CdI2-type NiO2, Zn_Ni center, 11.1% Zn by r²SCAN+D3(BJ) → lattice constant a 2.797 Å, lattice constant c 4.359 Å, mean distance from the doped site to its 6 nearest neighbours 1.960 Å, change in volume per atom 0.918 %
ordered SnS1.6Se0.4 (space group C2/m, #12) by r²SCAN+D3(BJ) → lattice constant a 13.65 Å, lattice constant b 3.694 Å, lattice constant c 14.13 Å, density 4.706 g/cm³, mean distance to the nearest neighbour 2.582 Å, β of the conventional cell 92.66 °
Hf3Te2 (space group I4/mmm, #139), Se_Te center, 1 in 10 by r²SCAN+D3(BJ) → lattice constant a 3.665 Å, lattice constant c 18.14 Å, mean distance from the doped site to its 5 nearest neighbours 2.756 Å, change in volume per atom -1.116 %
Ag3BiSe4 (space group Pmn21, #31) by r2SCAN → lattice constant a 8.534 Å, lattice constant b 7.484 Å, lattice constant c 7.095 Å
LaAg5Zn7 (space group C2) by PBEsol → lattice constant a 10.62 Å, lattice constant b 8.968 Å, lattice constant c 5.435 Å, density 8.467 g/cm³, mean distance to the nearest neighbour 2.661 Å, β of the conventional cell 120.6 °
AgAlO2 (space group P63/mmc), Ru substituting for Ag, 1 in 8 by r2SCAN → lattice constant a 2.876 Å, lattice constant c 12.26 Å, mean distance from the doped site to its 2 nearest neighbours 2.026 Å, change in volume per atom -0.255 %
15R-SiC (space group R3m, #160), Ag_Si center (site 2 of 5), 1 in 20 by r2SCAN → lattice constant a 3.092 Å, lattice constant c 38.20 Å, mean distance from the doped site to its 4 nearest neighbours 2.142 Å, change in volume per atom 2.054 %
GaAl4PSb4 (space group Imm2, #44) by HSE06 → lattice constant a 4.264 Å, lattice constant b 21.33 Å, lattice constant c 6.007 Å, density 4.228 g/cm³, mean distance to the nearest neighbour 2.552 Å, shortest distance between two atoms 2.384 Å
TaMo3Ge4Si4 (space group Pm, #6), Ga_Si center (next to 3 Ge, 3 Mo, 2 Si and 1 Ta), 12.5% Ga by r2SCAN → lattice constant a 6.266 Å, lattice constant b 3.384 Å, lattice constant c 8.642 Å, mean distance from the doped site to its 9 nearest neighbours 2.643 Å, change in volume per atom 0.765 %
ilmenite-type ZnSiO3 (space group R-3) by HSE06 → lattice constant a 4.744 Å, lattice constant c 13.81 Å, density 5.236 g/cm³, mean distance to the nearest neighbour 1.811 Å, shortest distance between two atoms 1.770 Å; vs experiment: a = 4.746, c = 13.757 Å (ilmenite), density 5.253 g/cm³ (ilmenite, X-ray density, powder X-ray diffraction)
TaRh2, (001) film, about 12 Å thick by PBEsol → lattice constant a 3.943 Å, lattice constant b 5.459 Å, mean distance to the nearest neighbour 2.569 Å, height between the outermost atoms 10.80 Å
La2Ni2O5 (space group C2/c), Se substituting for O (4-fold site), 1 in 20 by r2SCAN → lattice constant a 7.889 Å, lattice constant b 7.840 Å, lattice constant c 7.813 Å, mean distance from the doped site to its 2 nearest neighbours 2.255 Å, change in volume per atom 5.992 %